{"compound": "AlBa2SbO6", "space_group": "Fm-3m", "method": "r²SCAN", "formation energy [eV/atom]": -2.70}